Calculated properties

1. SiO2(101) (α-cristobalite, 4.9 single silanols/nm²), reaction O-AlMeCl* + H → O-AlCl* + CH4 (ligand's removal by a hydrogen atom; following O-H* + AlMe2Cl → O-AlMeCl* + CH4; the grafted Al is bonded to one O and one OH of the surface), cell area 1.63 nm²: transition-state theory on r²SCAN+rVV10 (remark: not checked against measurements) log10 of the rate of crossing the barrier in s⁻¹ (from the gas at 1 Torr, per free site, 100 °C) -6.3, log10 of the rate of crossing the barrier in s⁻¹ (from the gas at 1 Torr, per free site, 200 °C) -3.9, log10 of the rate of crossing the barrier in s⁻¹ (from the gas at 1 Torr, per free site, 300 °C) -2.3, log10 of the rate of crossing the barrier in s⁻¹ (from the gas at 1 Torr, per free site, 400 °C) -1.2
2. hydroxylated monoclinic HfO2(-111), with 2.3 terminal OH and 2.3 bridging OH per nm², band of the bend of OH bonded to two Hf (mixed with the antisymmetric Mo-O stretch of O bonded to Hf and Mo; the 3rd highest in wavenumber of 4 such; one mode per cell) at the reacting site before the step O-H* + O-MoO2Cl* → (O)2MoO2* + HCl (earlier: MoO2Cl2 binds at O-H and loses Cl as HCl), 1.3 nm² cell: r²SCAN+rVV10 (remark: not checked against measurements; other bonds also changed, which the equation doesn't show) infrared intensity (per cell, field normal to the surface) 12 km/mol
3. N in place of O at the 180° domain wall on (010) in polar orthorhombic (Pca21) HfO2, with the tetragonal pattern kept and the polar layers in register, at +1% biaxial strain across the polar axis, charge -1, defect at (0.25, 0.75, 0.25) of the non-polar parent's cell, 3-fold O site, one defect per 53 Å² of wall: LDA on r²SCAN+rVV10 geometries (remark: not checked against measurements; uncorrected for its images' field, which can attract the wall) binding energy to the wall (positive if they attract) 0.096 eV, size of its energy difference between the two domains 0.002 eV
4. AlP (F-43m) with Se on 6.25% of the P sites (1.5×10²¹ cm⁻³), periodic array of neutral dopants, at the undoped r2SCAN lattice, no spin-orbit coupling: HSE06 on r²SCAN geometries (remark: not checked against measurements) band velocity relative to the undoped band's (corrected for the array's band folding, at the Fermi surface) 1.04, spectral weight kept by the unfolded band (at the Fermi surface) 91 %, share of the band on Se (at the Fermi surface) 4.0 %, share of the band on the replaced atom before doping (at the Fermi surface) 2.6 %
5. reaction Si2Cl6* → 2 SiCl3* on Si-terminated NbSi2(10-12) precovered with 7.8 Cl per nm², supercell area of 1.53 nm²: harmonic transition-state theory on optB88-vdW//rev-vdW-DF2 (remark: the same calculation in rev-vdW-DF2 missed its lab check on clean surfaces' barriers; the surface itself rearranges; the layer rearranges into a lower form than its reference; counts from the reactant's rearranged layer; the top may be too high, as its layer is in a higher form than the reactant's; only an estimate, as no saddle converged; may be too fast, as any rise to the separated fragments isn't counted) log10 of the forward rate constant in s⁻¹ (200 °C) -29.2, log10 of the forward rate constant in s⁻¹ (300 °C) -21.6, log10 of the forward rate constant in s⁻¹ (400 °C) -16.2
6. H_i point defect near the interface of a-Al2O3 on a-Si3N4, 4.0 Å into amorphous Si3N4 from interface 2, bonded to 1 N at charge +1 and to 1 N at charge -1, E_F at the VBM of amorphous Si3N4, H2 molecule reference: HISS (remark: one site in one model; the H stays a proton, with its electrons on the stack's own atoms; not checked against measurements) formation energy (charge 0) 2.19 eV, formation energy (charge -1) 3.20 eV
7. pre-reactive complex in the gas-phase reaction of ZrF4 with (CH3)2NNH2 forming Zr(CH3N(CH3)NH)F3 and HF, total electron spin 0: ωB97X-D3(BJ) Zr-F distance (bond that the reaction breaks) 1.97 Å, Zr-F Mayer bond order (bond that the reaction breaks) 0.77, H-N distance (bond that the reaction breaks) 1.01 Å, H-N Mayer bond order (bond that the reaction breaks) 0.95, Zr-N distance (bond that the reaction forms) 2.38 Å, Zr-N Mayer bond order (bond that the reaction forms) 0.51
8. Ti2AlN in P63/mmc, B trapped at a vacancy of Al: r²SCAN+rVV10 on rescaled r²SCAN geometries (remark: not checked against measurements) log10 of the vacancies per host atom needed to trap half of the B (100 °C) -27.8, log10 of the vacancies per host atom needed to trap half of the B (400 °C) -16.3, log10 of the vacancies per host atom needed to trap half of the B (800 °C) -11.0
9. interstitial O near the interface of HfO2 on Si(001), 0.7 Å into the Si from interface 1, the upper (001) face of Si against HfO2, bonded to 2 Si at charge 0, bonded to 1 Hf + 2 Si at charge -2: TASK (remark: one site in one model; not converged with the cell's size; the same calculation in HSE06 missed its lab check) effective correlation energy U (charge -1) -2.09 eV
10. adsorbate-free amorphous InGaZnO4, band of the antisymmetric Zn-O stretch of O bonded to Al and two Zn (one mode per cell) at the reacting site after the step AlMe2* → AlMe* + Me* (earlier: AlMe3 monomer dissociates at its bond to Me), 1.2 nm² surface cell: rev-vdW-DF2 (remark: such values missed their lab check in r2SCAN+rVV10; one small patch, and a learned potential made the glass; the product may have lower forms) harmonic wavenumber 472 cm-1
11. Ru(0001), with a quarter layer of O in hcp hollows (2×2), band of the torsion of CH3 bonded to N (mixed with the symmetric Ru-N stretch of N bonded to two C and two Ru; motion of the slab's own bonds; one mode per cell) at the reacting site after the step SiMe3(NMe2) → SiMe3* + NMe2*, 1.0 nm² cell: r²SCAN+rVV10 (remark: not checked against measurements; the product may have lower forms) infrared intensity (per cell, field normal to the surface) 1.1 km/mol
12. a-In-Zn-O (cation ratio In:Zn = 1:1), O atom (bonded to 2 In and 2 Zn; to 4 Zn without the defect; 1.55 Å from the defect) at an O vacancy with one H 4.2 Å away (charge +1; as H on metal; the missing O was bonded to 3 In and 1 Zn; the metals nearest to the vacant site are In at 2.0 Å, In at 2.3 Å, In at 2.5 Å, Zn at 2.6 Å and Zn at 2.6 Å): r²SCAN (remark: not checked against measurements; a learned potential made the glass; without the cell's charged background, about 0.2 eV higher per unit of positive charge; with the core hole its sign may differ) initial-state O 1s binding-energy shift (relative to its element's mean in the defect-free film) 0.03 eV, initial-state O 1s binding-energy shift (relative to the same atom without the defect) 0.11 eV
13. CoAl in Pm-3m, interstitial Ar, under 1 bar of Ar, if no compound forms: PBEsol on rescaled r²SCAN geometries (remark: not checked against measurements; run without spin, though r2SCAN would give the crystal moments; the small cell strains the interstitial, raising its energy) log10 of the solubility in Ar atoms per host atom (100 °C) -179.0, log10 of the solubility in Ar atoms per host atom (400 °C) -102.1, log10 of the solubility in Ar atoms per host atom (800 °C) -66.5
14. Hf(NH3)Cp2 adsorbed on Hf/N-terminated HfN(100): rev-vdW-DF2 (remark: some starts fell apart, so it may be short-lived) net Bader charge on the adsorbate -1.27 e, work function change on adsorption (one adsorbate per 1.54 nm²) -0.21 eV, highest harmonic wavenumber of the adsorbate 3403 cm-1
15. bilayer of GaSe-type GaInS2 (S-Ga-In-S from the bottom) on ZrS2 in AbC BaaB stacking, stacking listed bottom to top, anions in uppercase, layers strained to a common in-plane lattice constant: rev-vdW-DF2 (remark: not checked against measurements) energy relative to AbC AccA stacking 11.23 meV per unit cell, interlayer spacing between the facing atomic planes 3.059 Å, electrostatic potential step (vacuum above minus below) -406.5 mV, interlayer shear mode of rigid layers 14.4 cm-1, interlayer breathing mode of rigid layers 32.7 cm-1
16. a-In-Zn-O (cation ratio In:Zn = 1:3), O atom (bonded to 4 Zn; 2.90 Å from the defect) at an O vacancy holding one H (charge +1; as H on metal; the missing O was bonded to 1 In and 3 Zn; nearest metals Zn at 1.7 Å, Zn at 2.2 Å, In at 2.2 Å, Zn at 2.5 Å and Zn at 3.2 Å): LAK on r²SCAN geometries (remark: such values missed their lab check; a learned potential made the glass) quadrupole coupling C_Q of ¹⁷O -2.64 MHz
17. a-In-Ga-O (cation ratio In:Ga = 1:2), In atom (bonded to 6 O at 2.08 to 2.39 Å), no defects, quench #6: r²SCAN (remark: such values missed their lab check, which had only other elements; a learned potential made the glass) quadrupole coupling C_Q of ¹¹⁵In 227 MHz, field-gradient asymmetry η 0.56
18. amorphous Ti36Si24O40 (a-Ti36Si24O40), quenched from the melt: r²SCAN on PBEsol geometries (remark: its elements have begun to separate, so it may depend on the cell's size; a learned potential made the glass) density of states at the Fermi level 0.42 states/(eV atom)
19. a single Fe adatom at a B step (with a triangular microfacet) of Pd(111): transition-state theory on PBEsol (remark: the same calculation in r2SCAN+rVV10 missed its lab check on barriers; the adatom is metastable, as it's lower once it enters or rearranges the surface; the prefactor is assumed, and may be tenfold off; only a scale, as the barrier is under 3 kT) rate per path of descending the step by exchange (250 °C) 2.9e+11 s⁻¹, rate per path of descending the step by exchange (400 °C) 4.9e+11 s⁻¹
20. gaseous Ta(OOH)Br4: ωB97X-D3(BJ) dipole moment 2.41 D
21. a-SiO2 between two W(110) contacts (1.8 extra O/nm²), O atom (bonded to 1 Si at 1.60 Å and 1 La at 2.20 Å with an angle of 137°; bonded to the added La; 4.5 Å into the amorphous SiO2 from the electrode's outer plane) at La on Si's site (3.0 Å into the amorphous SiO2 from the electrode's outer plane) in a stack: PBEsol ΔSCF on r²SCAN geometries (remark: atoms' shifts narrowly missed their lab check; one small model of the interface; the stack has a lower, rebuilt form; includes a wider rearrangement of the stack; atoms move off their sites; the shift's zero is unsure by a few tenths of an eV) core-level O 1s binding-energy shift (relative to the mean line 3 to 5.5 Å from the metal in the amorphous SiO2 without the defect) -1.83 eV, initial-state part of the O 1s shift (relative to the mean line 3 to 5.5 Å from the metal in the amorphous SiO2 without the defect) -1.18 eV, final-state (screening) part of the O 1s shift (relative to the mean line 3 to 5.5 Å from the metal in the amorphous SiO2 without the defect) -0.65 eV
22. tetragonal (P42/nmc) Hf0.5Zr0.5O2 with Sr on 6.25% of the cation sites and compensating vacancies on 3.12% of the O sites, clamped to the polar phase's (111) plane at +2% biaxial strain, in its own lowest orientation, one quasi-random Hf15Zr15Sr2O62 cell: DFT-LDA (remark: the same calculation in r2SCAN+rVV10 missed its lab check; the tetragonal cell is distorted, and is tetragonal only on average) energy relative to the polar Pca21 film -31.7 meV per formula unit
23. substrate-free Hf0.5Zr0.5O2 film with a thickness of 6 cation layers, cut parallel to the (111) plane of the polar Pca21 crystal, polar axis c, Hf and Zr in alternate planes, 1×2 cell, with 2 × (OH⁻ added on the positive face and H⁺ added on the negative face), doped with 1 Si for Hf per 91 Å² cell, dopants in the outermost cation layer at the polarization's positive face: r²SCAN on r²SCAN+rVV10 geometries (remark: not checked against measurements; includes a lasting rearrangement of the host) solution energy (taking up α-cristobalite and giving off monoclinic HfO2) 0.805 eV per Si
24. tantalum disilicide (TaSi2) in P6222, hexagonal, suspended (10-11)-oriented film, 0.78 nm in thickness,, 20-layer slab, Si-terminated on both sides, outermost Si–Si interlayer spacing 0.67 Å before relaxation: r²SCAN (remark: this method missed its lab check on elements' work functions) work function 5.08 eV